{"compound": "β-Si3N4(0001) surface with 6.0 NH2 and 6.0 NH groups per nm²", "system": "surface N atom (bonded to H and Si, and to Zr of the adsorbate; accepting an H bond from N, donating an H bond to N; 0.1 Å above the adsorbate-free surface's top heavy atom) beside the adsorbed product of the step N-H* + Zr(NEtMe)4 → N-Zr(NEtMe)3* + HNEtMe, coverage 0.67 × 10¹⁴ cm⁻²", "method": "PBEsol ΔSCF on r2SCAN+rVV10 geometries", "remark": "its lab check passed, but had no case like this; the product may have lower forms", "N 1s binding energy (referenced to the vacuum level of the adsorbate-free surface, calibrated to one measured line) [eV]": 400.32, "N 1s relative binding energy (substrate line set to zero) [eV]": -0.24}
{"compound": "clean AlN(10-10)", "system": "N atom (in C4H12N2Sn; bonded to 2 C and Sn, and to Al of the surface) of reacted Sn(NMe2)4 (split into C4H12N2Sn (on Al and N), C2H6N (on Al and N) and C2H6N (on Al)), coverage 0.59 × 10¹⁴ cm⁻²", "method": "r2SCAN ΔSCF on r2SCAN+rVV10 geometries", "remark": "its lab check passed, but had no case like this; other products may be lower", "N 1s binding energy (referenced to the vacuum level of the adsorbate-free surface, calibrated to one measured line) [eV]": 402.81, "N 1s relative binding energy (substrate line set to zero) [eV]": 1.70, "N 1s core-level shift excluding final-state screening, relative to the same line of the substrate [eV]": 1.32, "final-state contribution to the N 1s core-level shift relative to the substrate peak [eV]": 0.38}
{"compound": "α-cristobalite SiO2(101) surface with 4.9 single silanol groups per nm²", "system": "N atom (in C7H14HfN3; bonded to 2 C and Hf; accepting an H bond from O) of the adsorbed product of the step O-Hf(C5H5)(NMe2)2* + N2H4 → O-Hf(C5H5)(NMe2)(NHNH2)* + HNMe2 (earlier: HfCp(NMe2)3 binds at O-H and loses NMe2 as HNMe2), coverage 0.61 × 10¹⁴ cm⁻²", "method": "PBEsol ΔSCF on r2SCAN+rVV10 geometries", "remark": "its lab check passed, but had no case like this; the product may have lower forms", "N 1s binding energy (referenced to the vacuum level of the adsorbate-free surface, calibrated to one measured line) [eV]": 403.74}
{"compound": "hydroxylated monoclinic HfO2(-111), with 2.3 terminal OH, 2.3 bridging OH and 2.3 H2O per nm²", "system": "N atom (in C8H24N4Ta; bonded to 2 C and Ta; one of 3 alike) of the adsorbed product of the step O-H* + Ta(NMe2)5 → O-Ta(NMe2)4* + HNMe2, coverage 0.76 per nm²", "method": "r2SCAN ΔSCF on r2SCAN+rVV10 geometries", "remark": "its lab check passed, but had no case like this; the product may have lower forms", "N 1s binding energy (referenced to the vacuum level of the adsorbate-free surface, calibrated to one measured line) [eV]": 402.63}